DFT results

At the HISS level, Ga_Si point defect close to the interface of amorphous SiO2 on amorphous InGaZnO4 (1.3 Å from interface 1 in a-SiO2, coordinated by 4 O) (remark: one site in one model; a metastable level in HSE06; involves a charge at which the stack's own anions bond to each other; the same calculation in HSE06 missed its lab check) shows a transition level above valence band of amorphous InGaZnO4 (+1/0) of 1.57 eV. According to HISS, C_O point defect close to the interface of amorphous Al2O3 on amorphous InGaZnO4 (0.1 angstroms inside the InGaZnO4 (amorphous) from interface 2) (remark: one site in one model; a metastable level in HSE06; the glass itself may hold the carrier; the same calculation in HSE06 missed its lab check) has a transition level above valence band of amorphous InGaZnO4 (+1/0) of 2.69 eV.